Within r2SCAN, monoclinic TcO(SO4) (#15) is found to have a maximum local magnetic moment of 1.29 μB, a saturation magnetic polarisation J$_{s}$ of 0.00 T and a magnetic energy difference ΔE = E$_{other}$ − E$_{FM}$ (lowest-energy other order) of -234 meV per magnetic atom.